* TiIn₃O₆ (titanium indium oxide) (space group R3): SevenNet-0 (machine-learned potential) isotropic shear modulus μ (Hill approximation) 44.12 GPa, VRH-averaged elastic modulus E 119.0 GPa, maximum zone-centre phonon frequency ω_max of the modelled cell 505.8 1/cm, enthalpy of mixing ΔH_mix from the R3̄c end members In₂O₃ and Ti₂O₃ 11.27 meV per atom
* Al2PAs (space group Pmn21): MACE-MPA-0 (machine-learned potential) isotropic shear modulus μ (Hill approximation) 39.90 GPa, VRH-averaged elastic modulus E 104.3 GPa, Poisson's ratio (Voigt–Reuss–Hill average) 0.308, Vickers hardness predicted by an empirical model 6.024 GPa, longitudinal acoustic velocity (polycrystalline average) 6.891 km/s, shear sound speed (polycrystalline) 3.632 km/s